Simulation summary

## Zn2SiSe4 (space group I-42m, no. 121), temperature: 600, carriers: holes, doping: 19
strained cells' stresses (r2SCAN+rVV10) results
longitudinal modulus used as AMSET input: 79 GPa

## BaCdO2 (space group Pnma, no. 62), temperature: 300, carriers: electrons, doping: 19
strained cells' stresses (r2SCAN+rVV10) results
longitudinal modulus used as AMSET input: 155 GPa

## CuAlSeS (space group I2_12_12_1, no. 24)
strained cells' stresses (r2SCAN) results
longitudinal modulus used as AMSET input: 127 GPa

## Sc2O2S (space group P6_3/mmc, no. 194)
strained cells' stresses (r2SCAN+rVV10) results
longitudinal modulus used as AMSET input: 257 GPa